Calculated properties

At the HSE06 level, Cs3CuS2 (space group R-3c) shows a theoretical band gap of 3.04 eV.